DFT results

crystal	system	theory	lowest As–Si antisite pair formation energy [eV]
chalcopyrite ZnSiAs2	elements: As and Si	r2SCAN+rVV10	1.79